Crystal, Symmetry, Theory, Density [g/cm³], Energy above competing phases [meV/atom], Cohesive energy [eV/atom]
RbLuInF7, "P63, no. 173", r2SCAN, 5.27, 52, 4.84